Within LDA, the BiPbO₂F(100) surface [P2₁/m, #11] (12.3 Å slab) is found to have a computed band gap of 2.46 eV.
Within HSE06, the Pb₃SeTe₂(001) surface [P4/nmm, #129] (18.8 Å slab) is found to have a computed band gap of 1.14 eV.
The (110) surface of Ba2YMoO6 [Fm-3m] (11.8 Å film) was studied in PBEsol, where its computed band gap equals 0.00 eV.
the Rh₃Fe₂Cr(010) surface [Cmmm, #65] (16.8 Å slab) was studied in r2SCAN (remark: doubtful), where its computed band gap equals 0.00 eV.